r2SCAN predicts that Al3LuLa2O9 (Cmmm) has an effective mass of electrons of 0.53 m₀.

PBEsol predicts that HgRb2F4 (I4/mmm) (pressurized to 0.5 GPa) has a calculated energy band gap of 1.92 eV.

r2SCAN+D3(BJ) gives ZnSnO2 (P4mm) a calculated direct gap E_g,dir of 2.194 eV.

PBE gives Ga4AlAs5 (I-4) a volume per atom of 23.7 Å³/atom.